First-principles data

Compound; Case; Theory; Remark; Result
clean Si(001)-2×1, strained by +1.5% in its plane; "reaction Ge2H6(g) → GeH3* + GeH3* (dissociative adsorption; the two halves go to facing atoms of two dimer rows) at whichever two nearby dimer atoms give the lowest path (bare Si and bare Si), 2.44 nm² cell"; HSE06-D3(BJ)//r2SCAN+rVV10; "r2SCAN+rVV10 missed its lab check on barriers; a barrierless path may exist; a spin crossing wasn't calculated; the path was followed in a higher electronic state"; forward reaction barrier from the adsorbed state 0.64 eV
H-covered Si(001)-2×1; "reaction Ga(CH3)3(g) + H* → Ga(CH3)2* + CH4(g) (exchange with a surface group; the two bonds swap partners) at a surface Ge atom next to Si, 2.36 nm² cell"; rev-vdW-DF2//r2SCAN+rVV10; not checked against measurements; "barrier height ΔE‡ referenced to the adsorbed reactant state 0.80 eV; energy of the transition state with respect to the infinitely separated reactants 0.37 eV; reverse activation barrier Ea,r with respect to the adsorbed products 1.66 eV; overall activation energy (maximum energy increase from any state to any later state, including desorption) 0.80 eV"
Ge(111):F with one F per top Ge; "etch step (*Ge)2GeF2 + Cl(g) → (*Ge)GeClF2 + *Ge• (Cl• breaking the Ge-Ge back bond; once the site has reacted with 1 F2), 1.25 nm² cell"; r2SCAN+rVV10; "this method missed its lab check on barriers; an adsorbed atom starts beneath the surface; no saddle was found; semilocal DFT tends to lower or remove radicals' barriers; the path was followed in a higher electronic state"; activation energy from the initial state 0.00 eV
(101) face of α-cristobalite (SiO₂) bearing 4.9 single silanols (≡Si–OH) per square nanometre; "reaction O-InMe(dmp)* + NH3 → O-In(NH2)(dmp)* + CH4 (co-reactant's ligand exchange; following O-H* + InMe2(dmp) → O-InMe(dmp)* + CH4; the grafted In is bonded to one O of the surface; dmp = 3-dimethylaminopropyl), 1.63 nm² cell"; HSE06-D3(BJ)//r2SCAN+rVV10; "r2SCAN+rVV10 missed its lab check on barriers; a higher saddle may lie on the way"; "barrier height ΔE‡ referenced to the adsorbed reactant state 1.38 eV; energy of the transition state with respect to the infinitely separated reactants 0.67 eV"